First-principles data

Within PBE0@PBE, a sheet of 2H-SnS2 (P-3m1) (1 layer) is found to have an electron affinity of 4.8 eV. Measurements on SnS2 (P-3m1) find an electron affinity of 4.16 eV (single crystal, 300 K, slight surface contamination, possible band bending, XPS and IPES).

A two-dimensional (2D) nanosheet of S4SnTi (C2/m, monoclinic) (layer count 2) was studied in rev-vdW-DF2, where its E_vac − E_F equals 6.5 eV.

A sheet of tetragonal BiOCl (P4/nmm) (3 layers) was studied in r²SCAN+D4, where its valence band maximum below the vacuum level equals 7.8 eV.

A Ni substitutional on Co in CoFe5 (Cmmm, orthorhombic) (11.1% Ni doping) was studied in PBE, where its DOS near E_F (about ±0.4 eV) equals 0.937 states/eV per atom, its degree of spin polarisation around E_F equals 0.47 %, its M_tot per cell equals 119.7 μ_B and its largest local spin magnetic moment μ_spin equals 2.513 μ_B.